First-principles data

Formula; Symmetry; Method; Formation energy [eV per atom]
CoMnS2; P-4m2; r2SCAN+rVV10; -0.64
Fe2CrAl; Fm-3m; r2SCAN; 0.01